(-111) face of monoclinic-phase HfO2 hydroxylated to 2.3 terminal and 2.3 bridging OH nm⁻² with 2.3 coadsorbed H2O nm⁻², O atom (in C5H7O2; bonded to C; accepting 3 H bonds from O) of reacted acetylacetone (enol) (split into C5H7O2 (on Hf) and H (on O)), θ = 0.76 nm⁻²
functional: r²SCAN on r²SCAN+rVV10 geometries
remark: other products may be lower
Bader charge of O (ground state): -1.25 e
Bader charge of O (with the core hole, counting its charge): -0.75 e
adsorbate's gain of Bader electrons with the core hole (which overstates the charge transfer): 0.16